Calculated properties

| Compound | Space group | Method | cRPA Hubbard U for the frontier d bands [eV] | cRPA Hund's coupling J for the frontier d bands [eV] | cRPA U/W ratio of the frontier d bands |
|---|---|---|---|---|---|
| Cr$_{2}$LiO$_{4}$ | #227 | constrained RPA (on PBEsol's bands without spin) | 3.6 | 0.46 | 1.76 |